According to GGA-PBEsol, La16Rh15In8B [Imm2] has a formation energy per atom of -0.64 eV/atom.